Q: What does HSE give for Cd on Ga's site next to interstitial Li in wurtzite GaN (space group P63mc) (charge +1, spin 1/2, about Cs symmetry, nucleus: Ga with 4 N at 1.94 to 1.95 Å, 3.49 Å from the atom with the most spin) (remark: the isotropic part lacks core polarization)?
A: The ⁶⁹Ga isotropic hyperfine coupling is -21.0 MHz and the ⁶⁹Ga anisotropic hyperfine parameter b (A∥ = a + 2b) is 0.44 MHz.